Calculated properties

crystal  symmetry  system  functional  remark  result
4H-silicon carbide  -  substitutional arsenic impurity at the silicon site adjacent to interstitial hydrogen, 4H polytype, charge +1, spin 1/2, on the quasi-cubic site of Si, about Cs symmetry, nucleus: H with 1 C at 1.13 Å, part of the defect, 3.51 Å from the atom with the most spin  hybrid DFT (HSE06)  this charge is never the stable one  A$_{iso}$(¹H) 278 MHz; axial component b of the ¹H hyperfine tensor (with A∥ = a + 2b) 1.98 MHz; net spin within the atom's Voronoi cell 0.116 electrons; s-orbital spin population in the atom's PAW sphere 0.068 electrons; l = 1 component of the spin population in the atom's PAW sphere -0.001 electrons
α-quartz SiO2  P3221  P on Si's site next to interstitial H, charge -1, spin 1/2, about C1 symmetry, nucleus: H with 1 P at 1.44 Å, part of the defect, 1.44 Å from the atom with the most spin  hybrid DFT (HSE06)  this charge is never the stable one  A$_{iso}$(¹H) 177 MHz; axial component b of the ¹H hyperfine tensor (with A∥ = a + 2b) 4.95 MHz; net spin within the atom's Voronoi cell 0.132 electrons; s-orbital spin population in the atom's PAW sphere 0.045 electrons
m-hafnium oxide  -  interstitial fluorine adjacent to interstitial hydrogen, charge +1, spin 1/2, about C1 symmetry, nucleus: H with 1 O at 0.97 Å and 1 Hf at 2.41 Å, part of the defect, 4.39 Å from the atom with the most spin  hybrid DFT (HSE06)  -  A$_{iso}$(¹H) 0.14 MHz; axial component b of the ¹H hyperfine tensor (with A∥ = a + 2b) 0.83 MHz; net spin within the atom's Voronoi cell 0.000 electrons
theta-alumina  -  interstitial hydrogen, charge 0, spin 1/2, about Cs symmetry, nucleus: H with 1 O at 1.52 Å, part of the defect and with the most spin  PBEsol on HSE06 geometries  this charge is never the stable one  A$_{iso}$(¹H) 847 MHz; axial component b of the ¹H hyperfine tensor (with A∥ = a + 2b) 7.90 MHz; net spin within the atom's Voronoi cell 0.499 electrons